DFT results

A substitutional boron impurity at the silicon site paired with a substitutional boron impurity at the silicon site in β-silicon carbide (in its lowest form at each charge) was studied in HSE (remark: it may have changed its form; not checked against measurements), where its formation energy shift for q = 0 under -2% in-plane biaxial strain on (001), energetically preferred orientation equals -610 meV.
Within PBE0-D3(BJ)//ωB97X-D3(BJ), the reaction BH2(CO)(g) → BH2(g) + CO(g) (remark: not checked against measurements) is found to have a bond dissociation energy at 0 K of 2.57 eV.